(0001) Pt<sub>6</sub>Ga<sub>8</sub>Ge surface in R-3, No. 148, 10.5 Å film by r2SCAN -> surface energy per unit area 1.2 J/m^2